Calculated properties

With PBEsol, we obtain for trigonal In2GaAlSb4 (#156) (under biaxial strain of -1.2% in the (0001) plane) a lowest zone-centre optic mode frequency (negative when imaginary) of 25.22 1/cm.
With PBEsol, we obtain for β-LiAl (#227) (under biaxial strain of -2% in the (111) plane) a lowest zone-centre optic mode frequency (negative when imaginary) of 271.7 1/cm.
With LDA, we obtain for alpha-AlH3 (+1% strain applied along the [0001] axis) a lowest zone-centre optic mode frequency (negative when imaginary) of 269.6 1/cm.
With SevenNet-l3i5 (machine-learned potential), we obtain for monoclinic In3GaAlP5 (#8) a lowest zone-centre optic mode frequency (negative when imaginary) of 71.60 1/cm.